| Crystal | Symmetry | System | Method | Remark | Formation energy [eV per atom] | experiment |
|---|---|---|---|---|---|---|
| Zr2SSeTe2 | Pm | 2D slab, 1-layer-thick film | r2SCAN+rVV10+SOC | doubtful: it includes the strain energy of another functional's geometry | -1.3 | - |
| Na3BrI2 | I4/mmm | - | PBEsol | - | -1.5 | - |
| Pb3Sn2Se2Te3 | R3m | - | PET-OMat-S (machine-learned potential) | - | -0.4 | - |
| Ge3Se2O4 | P1 | - | SevenNet-0 (machine-learned potential) | - | -1.1 | - |
| BaTiO3 | C2/c | - | PBEsol | - | -3.1 | BaTiO3 (P4mm): formation enthalpy -1659.8 kJ/mol (298 K) |
| CoMg3In | P4/mmm | - | PET-OMat-S (machine-learned potential) | - | 0.2 | - |
| MgCdHgTe3 | Cm | - | r2SCAN | - | -0.6 | - |
| Ca4Co4B3C | I4mm | - | r2SCAN | - | -0.3 | - |
| Ba2VO4 | P21/c | - | vdW-DF-cx | doubtful: it includes the strain energy of another functional's geometry | -3.0 | - |
| CuC4NH3I | P-1 | - | rev-vdW-DF2 | - | -0.1 | - |
| Ti5Ru | P4/mmm | - | PBEsol | - | -0.2 | - |
| LiPdH | P4/mmm | - | PBEsol | - | -0.4 | - |
| Rb4CaCdSn2 | C2/m | - | PBEsol | - | -0.2 | - |
| Ti4Nb4Ir | I4/mmm | - | r2SCAN+SOC | doubtful: it includes the strain energy of another functional's geometry | -0.2 | - |
| NbSiSe | P4/nmm | - | OFR2 | doubtful: it includes the strain energy of another functional's geometry | -0.7 | - |
| TiCoGe | Pnma | - | MS0 | doubtful: it includes the strain energy of another functional's geometry | -0.7 | - |